{"compound": "ordered Sc0.5Al1.5YN3", "space_group": "P3m1", "method": "HSEsol", "calculated VBM–CBM gap [eV]": 3.42}